Calculated properties

Within r2SCAN+rVV10, Ag2RhCl6 [R-3] is found to have a density of states within about 0.4 eV of the Fermi energy of 0.882 states/eV per atom.
Within BEEF-vdW, neutral copper on the nickel site (Cu_Ni) (site 1 of 4) in CrNi9Cu2 [P4/mmm] (48-atom cell, from the pure elements) (remark: doubtful: it includes the strain energy of another functional's geometry) is found to have a formation enthalpy of 0.39 eV.